Computed values

| Formula | Case | Functional | Remark | Shortest distance from the molecule's Ru to an inhibitor's H [Å] | Vertical distance of the precursor's Ru above the undisturbed layer's highest heavy atom [Å] | q_Bader of the adsorbed molecule [e] |
|---|---|---|---|---|---|---|
| clean TiN (100) facet | (ethylcyclopentadienyl)(pyrrolyl)ruthenium adsorbed on a full inhibitor layer of aniline (bound by aniline → C6H6N* + ½ H2; 4.5 per nm²), surface cell area 1.78 nm² | r2SCAN+rVV10 | its electronic state is in doubt | 3.03 | 3.5 | 0.00 |